V_O–2F complex near the o-Hf$_{0.5}$Zr$_{0.5}$O$_2$(100)/a-Al$_2$O$_3$ interface, 0.7 Å deep in a-Al$_2$O$_3$, measured from interface 1 by DFT-r2SCAN (remark: one site in one model; shallow levels aren't counted) -> stable charge with the Fermi level at the VBM of orthorhombic Hf0.5Zr0.5O2 1 e, stable charge with the Fermi level at the CBM of orthorhombic Hf0.5Zr0.5O2 0.00 e
interstitial O near the interface of orthorhombic Hf0.5Zr0.5O2(100) on amorphous SiO2, 0.2 Å into the orthorhombic Hf0.5Zr0.5O2 from interface 1, bonded to 1 Hf + 2 Zr at charge +1, bonded to 1 Hf + 2 Zr at charge -2 by DFT-r2SCAN (remark: one site in one model; shallow levels aren't counted; the defect moves or rebonds away from this site) -> stable charge with the Fermi level at the VBM of orthorhombic Hf0.5Zr0.5O2 1 e, stable charge with the Fermi level at the CBM of orthorhombic Hf0.5Zr0.5O2 -2 e